Computed values

Zr–O bond cleavage in Zr(OH)2F-OZr(OH)3 (a cluster model of ZrO2) by F⁻ in aqueous solution, 3 additional explicit waters, etchant concentration 1 mol/L, via initial coordination of the entering group to the metal / ωB97M-V/C-PCM//B3LYP-D4 (remark: this method missed its lab check; the change with temperature is unreliable; the metal has fewer neighbors than in many solids, so may react far more easily than its film; the metal may hold too few waters; ωB97M-V's barriers on metals are below measured ones; forms with a further bridge, which can be much lower, were left out) / base-10 logarithm of the per-bond Eyring rate in s⁻¹ at 80 °C and an etchant concentration of 1 mol L⁻¹ 2.6